{"formula": "NaBaAgSnTeS3", "sg": "P1", "xc": "r²SCAN", "CBM effective mass [m_0]": 0.33}
{"formula": "Ti2CuZn", "sg": "I4/mmm", "xc": "r²SCAN", "volume per atom [Å³/atom]": 14.6}
{"formula": "MgTiRhAl", "sg": "F-43m", "xc": "r²SCAN", "ρ_calc [g/cm^3]": 5.561, "⟨dNN⟩ [angstrom]": 2.696, "lattice parameter along the a axis [angstrom]": 6.226, "avg. NN distance at the Al site (8 neighbors) [angstrom]": 2.696}
{"formula": "SrCa3Ag", "sg": "Pm-3m", "xc": "r²SCAN+rVV10", "E_form [eV/atom]": -0.06}